Q: What does PBEsol give for Mn substituting for Sc (site 1 of 2) in Sc2PbSnO6 (R3) (1 in 6)?
A: The cell length a is 5.521 Å, the c-axis length is 14.51 Å, the mean distance between the dopant and its 6 nearest neighbours is 2.040 Å and the atomic volume change ΔΩ/Ω0 is -1.617 %.

Task: estimate the MACE-MPA-0+D3(BJ) (machine-learned potential) result for N substituting for O (site 1 of 3) in HfTi3O8 (C222) (1 in 24).
Answer: substitution energy E_sub 4.07 eV

Task: estimate the r2SCAN+rVV10 result for Ge on the Si site in A15 trichromium silicide (1/8 substitution).
Answer: mean density of states in a window of roughly ±0.4 eV centred on EF 0.649 states/eV per atom

Q: What does r²SCAN give for a (001)-oriented scheelite-type yttrium arsenate surface (I41/a) (film thickness 5.6 Å)?
A: The average nearest-neighbour interatomic distance is 1.797 Å, the extent of the slab's atomic coordinates along the surface normal is 4.588 Å and the closest atom–atom distance is 1.692 Å.

Q: What does PBEsol give for I substituting for Cl in alpha-CsCl (Pm-3m) (1 in 16)?
A: The cell length a is 4.100 Å, the mean distance between the dopant and its 8 nearest neighbours is 3.670 Å and the atomic volume change ΔΩ/Ω0 is 2.675 %.

Task: estimate the PW91 result for H4NF (P63mc).
Answer: theoretical band gap Eg 6.03 eV

Task: estimate the PBE result for the (010) surface of Ta2O5 (Pmmn) (19.5 Å film).
Answer: ionization potential (IP) 5.57 eV

Q: What does mBJ give for MgZn3Se4 (P-43m)?
A: The CBM effective mass is 0.21 m_0.